O in place of one Si atom in the top plane of the Si-terminated C54-TiSi2(111) surface, axes a < b < c, O relaxes off the site by rev-vdW-DF2 (remark: the clean surface is partly reconstructed) → O height above the topmost atoms of the clean surface -0.08 Å, off-center displacement of O 2.36 Å, O–Si nearest-neighbour distance 1.71 Å, O–Ti nearest-neighbour distance 1.97 Å, O Bader charge -1.41 e, greatest distance moved by a host atom 0.27 Å